According to harmonic transition-state theory on RPBE//rev-vdW-DF2, the reaction Mo((CH3)3CN)2Cl2* → Mo((CH3)3CN)2Cl* + Cl* on Mo(110) precovered with 5.7 CH3 per nm² (slab area 1.75 × 10⁻¹⁴ cm² per cell) (remark: the saddle has no imaginary mode on a rigid slab; may be too fast, as any rise to the separated fragments isn't counted) has a log10(s$_{r}$) at 300 °C, with s$_{r}$ the reactive sticking coefficient without blocking by the layer of -24.6.